DFT results

| formula | symmetry | system | functional | result |
|---|---|---|---|---|
| monoclinic InB7P5As3 | Cm, no. 8 | - | DFT-PBE | V/N 14.1 Å3/atom |
| Mn2NiPd | P4/mmm | - | DFT-PBEsol | DOS near EF (about ±0.4 eV) 0.627 states/eV per atom; maximum atom-resolved spin moment 3.898 Bohr magnetons |
| orthorhombic FeNiGeO4 | Pnma, no. 62 | - | PBE+U | V/N 11.6 Å3/atom |
| trigonal Mg2PI | P3m1, no. 156 | - | DFT (LDA) | conduction-band effective mass 0.34 mₑ |
| orthorhombic palladium disulfide | Pbca, no. 61 | +0.8% biaxial strain parallel to (010) | optB88-vdW | DOS near EF (about ±0.4 eV) 0.193 states/eV per atom |
| cubic CdZnGa4O8 (cadmium zinc gallium oxide) | F-43m, no. 216 | - | GFN1-xTB (tight binding) | V/N 11.9 Å3/atom |
| tetragonal Ge2HfSnO6 | I4mm, no. 107 | P = 6 GPa | PET-MAD-S 1.6 (machine-learned potential) | V/N 13.0 Å3/atom |
| InPbI3 | Cmcm | - | DFT-PBEsol | reciprocal of the direction-averaged inverse hole effective mass 0.995 mₑ |